{"formula": "hexagonal zirconium monotelluride", "sg": "P6_3mc, #186", "xc": "LDA", "remark": "doubtful: it includes the strain energy of another functional's geometry", "energy relative to the I41md structure [meV/atom]": 626.4}
{"formula": "trigonal U2SbN2", "sg": "P-3m1, #164", "xc": "PBEsol", "bulk modulus [GPa]": 139}